Calculated properties

We ran rev-vdW-DF2 on the band of the Al-O stretch of OH bonded to two Al and Ru (2 modes per cell) at the reacting site after the step Ru(dmbd)(CO)3 → Ru(dmbd)(CO)2* + CO (dmbd = 2,3-dimethylbutadiene) on OH-terminated α-Al2O3(0001) with 15.3 bridging OH nm⁻² (cell area 1.4 nm²) (remark: the product may have lower forms) and found that its mean bond distance of the stretching bonds is 1.890 angstrom.
When a foreign Mn atom on the (0001) crystal face of ruthenium (Ru) (P63/mmc) (B ledge (close-packed, triangular-microfacet riser) in an alternating A/B step train on the (01-19) vicinal plane, not reconstructed, 10.5 Å mean terrace width, one Mn for each 8.1 Å of ledge, fcc-hollow manganese adatom on the terrace) is calculated with PBEsol, the local magnetic moment on Mn is 3.9 μB.
We ran r2SCAN on Mn substituting for Cu at the coincidence interface of Al-terminated θ-CuAl2(001) with Ti(0001) (1 solute per 1.08 nm², 3:15 surface unit cell match, twist angle 15°, Ti strain 0.1% and -3.6%) (remark: this method missed its lab check; an idealized interface, with no sites tried inside the Ti; the partner has distorted; the host has moments that may be an artifact; the interface was relaxed in a higher electronic state; the conductor would break within itself first; the fracture surfaces are metastable) and found that its change in ideal work of separation per segregant atom, Rice-Wang thermodynamic model, segregant on the Ti fracture surface (negative if embrittling) is 0.82 eV and its segregation-induced change in ideal work of fracture per unit area, solute ending up on the Ti fracture surface is 0.12 J/m2.
When the reaction TiCpCl3* → Ti(cyclo[CCHCHCHCH])Cl3* + H* on Al-terminated Al3Ti(110) precovered with 8.6 Cl per nm² (1.4 nm² cell) is calculated with r2SCAN+rVV10//rev-vdW-DF2 (remark: the same calculation in rev-vdW-DF2 missed its lab check on clean surfaces' barriers; the surface itself rearranges; an adsorbed state may be short-lived; the layer rearranges into a higher form than its reference, and a lower one may exist; may include a further rebuilding of the surface; the layer is metastable), the activation barrier relative to the adsorbed reactant is 2.08 eV.
We ran LDA on Mg/Si co-doped rocksalt Al0.67Sc0.33N with 8.33% Mg and 8.33% Si on the cation sites (fully relaxed, single Al24Sc16Si4Mg4N48 SQS) (remark: the same calculation in r2SCAN+rVV10 missed its lab check) and found that its relative energy with respect to the wurtzite phase is 29.4 meV per formula unit.
We ran rev-vdW-DF2 on the elementary step Mo(NH)F4* + H* → Mo(NH)F3* + HF* on β-Mo2N(001) with mixed Mo/N termination (remark: this method missed its lab check; only an estimate, as no saddle converged) and found that its reaction barrier referenced to the separately adsorbed reactants is 2.05 eV.
When polar orthorhombic (Pca21) ZrO2 with Y on 12.5% of the cation sites and compensating vacancies on 3.12% of the O sites (ε_xx = ε_yy = +2% referred to the polar phase's (001) plane, this phase's own lowest-energy orientation, one SQS realization, Zr28Y4O62) is calculated with r2SCAN+rVV10, the effective coordination number (ECN) of Y is 6.8, the mean bond length around Y is 2.311 angstrom, the effective coordination number (ECN) of Zr is 6.4, the mean bond length around Zr is 2.144 angstrom, the effective coordination number (ECN) of O is 3.3 and the mean bond length around O is 2.156 angstrom.
When the transformation of Si(OH)3(Si(GeH3)(SiH3)2) into SiF(OH)3 and SiH(GeH3)(SiH3)2 by reaction with HF under aqueous conditions (undissociated solutes at 1 mol L⁻¹ in pure water, no explicit solvent molecules) is calculated with PBE0-D3(BJ)/SMD//B3LYP-D4 (remark: checked against only a few measurements; the continuum hydrates HF too weakly), the free-energy change ΔG from reactants to products at 25 °C is -128.3 kJ mol⁻¹.
When an O atom (neighbours Zn at 2.07 Å (which has 5 O), In at 2.09 Å (4 O), In at 2.12 Å (5 O), Zn at 2.13 Å (4 O); 2.48 Å from the defect) at an O vacancy holding one H (charge 0; as H on metal; the missing O was bonded to 2 In and 1 Zn; nearest metals In at 2.0 Å, In at 2.0 Å, Zn at 2.2 Å, Ga at 2.9 Å and Ga at 3.0 Å) in am-InGaZnO4 is calculated with LAK on r2SCAN geometries (remark: not checked against measurements; a learned potential made the glass; it may ionize in a larger cell; this form is never the stable one in HSE06), the isotropic hyperfine interaction constant of the ¹⁷O nucleus is -31.7 MHz, the ¹⁷O hyperfine principal value (smallest in magnitude) is -21.5 MHz, the ¹⁷O hyperfine principal value (intermediate in magnitude) is -22.0 MHz and the largest-magnitude principal value of the ¹⁷O hyperfine tensor is -51.5 MHz.
We ran r2SCAN + T-matrix and Boltzmann transport on Hf on Si's site in β-Si3N4 (P63/m) (charge -2, no free-carrier scattering, 1e20 defects/cm³) (remark: this method missed its lab check on dopants that give free carriers; the defect's scattering is probably a little low; this method makes the pure crystal's conductivity far too high) and found that its defect contribution to the mean phonon scattering rate at 2 THz is 12 ns⁻¹, its defect contribution to the mean phonon scattering rate at 3 THz is 370 ns⁻¹, its defect contribution to the mean phonon scattering rate at 4 THz is 390 ns⁻¹, its defect contribution to the mean phonon scattering rate at 6 THz is 260 ns⁻¹, its defect contribution to the mean phonon scattering rate at 8 THz is 220 ns⁻¹ and its defect contribution to the mean phonon scattering rate at 12 THz is 200 ns⁻¹.
When C trapped at a vacancy of N in HfN (Fm-3m) (C next to 6 Hf, including the vacancy's formation, C taken from CH4 with release of H2, removed N referred to the pure element) is calculated with PBEsol on rescaled r2SCAN geometries (remark: not checked against measurements), the solution energy without ZPE correction is 2.69 eV and the ΔE_sol (with r2SCAN ZPE correction) is 2.15 eV.
We ran r2SCAN on a Zn atom (bonded to 4 O; 3.91 Å from the defect) at an O vacancy holding one H (charge -1; as H on metal; the missing O was bonded to 1 In and 3 Zn; nearest metals In at 1.7 Å, Zn at 1.9 Å, Zn at 2.0 Å, Zn at 2.2 Å and Zn at 3.1 Å) in amorphous In-Zn oxide (In:Zn = 1:3) (remark: not checked against measurements; a learned potential made the glass; it may ionize in a larger cell; metals trap two of the electrons, and in HSE06 such forms are almost never as stable as charge +1; without the cell's charged background, about 0.2 eV higher per unit of positive charge; with the core hole its sign may differ) and found that its Zn 1s binding energy shift in the initial-state approximation, relative to the Zn mean in the pristine film is -0.37 eV and its defect-induced initial-state shift in the Zn 1s binding energy of the same atom is -0.03 eV.
When a single Ni adatom on monolayer 1T-PtSe2 is calculated with rev-vdW-DF2 (remark: the same calculation in r2SCAN+rVV10 missed its lab check on barriers), the surface migration energy by the hopping mechanism, easiest direction is 0.357 eV.
When the reaction NbCl4(NCO)(g) + e⁻ → NbCl4(g) + NCO⁻(g) is calculated with CCSD(T)//ωB97X-D3(BJ) (remark: not checked against measurements; some of this molecule's thresholds have a large triples correction), the thermodynamic energy threshold E_thr at 0 K is -0.36 eV.
We ran HSE06 on the point defect Mn(i) in zinc-blende SiGe (F-43m) (an ordered alloy, charge 0, spin 3/2, about C3v symmetry, nucleus: Si with 4 Ge at 2.40 Å, 4.59 Å from the atom with the most spin, mean of 6 alike) (remark: the ground state is unsure; the isotropic part lacks core polarization) and found that its ²⁹Si Fermi contact term is 3.61 MHz and its axial spin-dipolar term b of the ²⁹Si A-tensor (A∥ = a_iso + 2b) is -0.28 MHz.
When the (Si(C)–Ti(Si)) defect complex in 4H-silicon carbide (4H polytype, charge -1, spin 1/2, on the quasi-cubic site of C and the quasi-cubic site of Si, about Cs symmetry, nucleus: Si with 3 Si at 2.17 Å and 1 Ti at 2.35 Å, part of the defect, 2.35 Å from the atom with the most spin) is calculated with HSE06 (remark: the isotropic part lacks core polarization), the smallest-magnitude principal value of the ²⁹Si hyperfine tensor is 27.2 MHz, the ²⁹Si principal hyperfine coupling constant (intermediate in magnitude) is 28.0 MHz and the largest-magnitude principal component of A(²⁹Si) is 28.9 MHz.
When an unsupported w-GaN(0001) film (P6_3mc, 7 cation layers) (2×2 lateral cell, 3 adsorbed OH⁻ on the positive polar face and 3 H⁺ on the negative one, 1 In on Ga sites per 35 Å² in the first cation layer of the negative face) is calculated with r2SCAN+rVV10 (remark: not checked against measurements), the mean bond-vector displacement upon doping in cation plane 7, counted from the positive polarization face is 0.10 angstrom.
We ran DD-r2SCAN on the point defect Ca(Sn) in rutile tin dioxide (P42/mnm) (total magnetic moment 2 μB for q = 0 and 1 μB for q = -1) (remark: such values missed their lab check) and found that its classical (Franck-Condon) emission energy for radiative electron capture at charge 0 is 1.06 eV, its vertical photoionization energy for electron emission from charge state -1 is 3.65 eV, its photon energy of vertical emission on hole capture at charge -1, if radiative is 0.34 eV and its vertical photoionisation energy for hole release from charge state 0 is 2.93 eV.
When the transition state of the gas-phase silylation Co(Me-amd)2 + SiH4 → Co(Me-amd)(SiH3) + HMe-amd (quartet path; HMe-amd: N,N'-dimethylacetamidine, Me-amd: N,N'-dimethylacetamidinate) is calculated with ωB97X-D3(BJ), the bond-breaking Co···N distance is 1.98 angstrom, the Mayer bond order of the breaking Co–N bond is 0.68, the bond-breaking H···Si distance is 1.79 angstrom, the Mayer bond order of the breaking H–Si bond is 0.48, the Co···Si separation in the nascent bond is 2.55 angstrom and the MBO(Co···Si) for the bond being formed is 0.48.
We ran HSE06 on a Si vacancy near the SiO2/relaxed Si0.5Ge0.5(001) interface (1.8 Å into the Si0.5Ge0.5 from interface 2, at a site bonded to 1 Ge + 1 O + 2 Si) (remark: one site in one model; not converged with the cell's size; this method missed its lab check) and found that its E(-1/-2) − E_V, with E_V of amorphous SiO2 is 4.95 eV and its E_CBM(a-SiO2) − ε(-1/-2) is 2.52 eV.
We ran TASK on r2SCAN geometries on GaAs (F-43m) with Sn replacing 3.12% of the As atoms (6.9×10²⁰ cm⁻³) (neutral dopants on a regular lattice, r2SCAN cell of the dopant-free crystal, SOC off) (remark: the same calculation in HSE06 missed its lab check; the mass is rough, as the band is strongly mixed) and found that its optical m* for p-type carriers is 0.396 m_0 and its ħω_p is 1.55 eV.
When a vacancy of Ga next to interstitial H in zinc-blende GaSb (F-43m) (charge -2, atom: Sb with 1 H at 1.70 Å and 3 Ga at 2.65 to 2.66 Å, 1.7 Å from the defect) is calculated with r2SCAN, the net Bader charge on Sb in the ground state is 0.06 e and the change in Sb Bader charge relative to the perfect crystal is 0.37 e.
We ran r2SCAN on HSE06 geometries on the point defect Re(Mg) in magnesium oxide (MgO) (charge +3, spin 1, about D4h symmetry, nucleus: Mg with 6 O at 2.03 to 2.19 Å, 3.06 Å from the atom with the most spin, mean of 8 alike) and found that its ²⁵Mg quadrupolar coupling constant C_Q is -2.93 MHz and its Voronoi spin population of the atom is 0.004 electrons.
When Ge on C's site at the perfect 60° dislocation in C (Fd-3m) (Burgers vector 1/2⟨110⟩, line along ⟨110⟩, glide plane (111), core structure: glide set, with a 5/7 ring and its core atoms paired along the line, one defect per 10.1 Å of line) is calculated with r2SCAN (remark: this method missed its lab check in Si), the defect–dislocation interaction energy at defect charge q = 0, with attraction counted as positive is 4.94 eV.
We ran PBEsol on a rutile cell of 16 TiO2 formula units with substitution of 1 Gd for Ti and 1 F for O (lowest-energy configuration found, relaxed to zero stress, space group Cm) (remark: not checked against measurements; the rutile cell can't hold a distortion that may lower it) and found that its minimum Γ-point optical phonon wavenumber (48-atom cell, without LO/TO splitting) is 53 cm-1 and its frequency of the hardest optical Γ mode in the 48-atom cell with no LO-TO correction is 811 cm-1.
We ran LAK with a full core hole on r2SCAN geometries on an O atom (neighbours Ga at 1.86 Å (which has 4 O), Ga at 1.91 Å (5 O), In at 2.17 Å (5 O)) in amorphous In-Ga-Zn-O (In:Ga:Zn = 1:4:1) (pristine structure from quench run 3, 1 eV line broadening, absolute energy scale set by the measured peak of ZnO) (remark: such values missed their lab check; a learned potential made the glass) and found that its photon energy at which the O K-edge absorption cross section first reaches 0.25 Mb is 532.04 eV, its spectral centroid E_c of the oxygen K-edge absorption in the range 528 to 548 eV is 538.81 eV, its photon energy of the 1st of 5 absorption maxima at the oxygen K edge is 534.8 eV, its energy position of oxygen K-edge XANES peak 2 of 5 is 538.2 eV, its O K-edge absorption peak energy (3rd of 5 peaks) is 539.5 eV and its X-ray absorption peak energy E_p (O K edge, 4th of 5 peaks) is 540.8 eV.
We ran r2SCAN with HSE06 band edges on the point defect Ag(Al) in GaAl3P4 (P-43m) (atomically ordered alloy) and found that its max. stable charge state q is 1 e and its lowest thermodynamically stable charge state is -2 e.
When Zn-substituted 4H-SiC (P63mc, 2.78% of Si atoms replaced, dopant density 1.3×10²¹ cm⁻³) (neutral dopant in a periodic supercell, hexagonal site with 4 C neighbors, undoped r2SCAN lattice parameters, 3m site symmetry, without SOC) is calculated with r2SCAN (remark: not checked against measurements; another form is close in energy, and other methods may prefer it; one dopant per cell can't show mixed charge states), the ratio of free-carrier concentration in the host bands to dopant concentration is 0.00.
We ran r2SCAN on an O vacancy with added 2 H near the interface of amorphous HfO2 on amorphous SiO2 (0.8 Å into the amorphous SiO2 from interface 1) (remark: one site in one model; the same calculation in HSE06 missed its lab check) and found that its E(+2/0) − E_V, with E_V of amorphous HfO2 is 2.22 eV.
We ran HSE06 on the (Zr(Y)–Vac(O)) defect complex in cubic yttrium oxide (Ia-3) (most stable configuration of each charge state) (remark: the supercell may bias an open shell's anisotropy; not checked against measurements) and found that its (+1/0) charge transition level above the VBM at -1.5% hydrostatic volume change is 5.004 eV, its (+1/0) charge transition level above the VBM at +1.5% hydrostatic volume change is 4.933 eV, its thermodynamic transition level +1/0 above the valence band edge for -2% biaxial strain on (001), in the most stable defect orientation is 4.990 eV, its thermodynamic transition level +1/0 above the valence band edge for +2% biaxial strain on (001), in the most stable defect orientation is 4.867 eV, its defect level E(+1/0) − E_v in the most stable orientation, uniaxially stressed along [110] to -1% strain is 4.965 eV and its defect level E(+1/0) − E_v in the most stable orientation, uniaxially stressed along [110] to +1% strain is 4.950 eV.
We ran HSE06 on interstitial Au in In3AlAs4 (P-43m) (an ordered alloy) (remark: a lower state may be missing; this method missed its lab check) and found that its max. stable charge state q is 1 e and its lowest thermodynamically stable charge state is 0.00 e.
We ran HSE06 on the (C(N)–Hf(Al)) defect complex in aluminum nitride (AlN) (most stable configuration of each charge state) (remark: not checked against measurements) and found that its (0/-1) charge transition level above the VBM at -1.5% hydrostatic volume change is 5.621 eV, its ε(0/-1) − E_VBM at -2% biaxial (001) strain is 5.760 eV, its defect level E(0/-1) − E_v in the most stable orientation, uniaxially stressed along [100] to -1% strain is 5.610 eV and its defect level E(0/-1) − E_v in the most stable orientation, uniaxially stressed along [100] to +1% strain is 5.529 eV.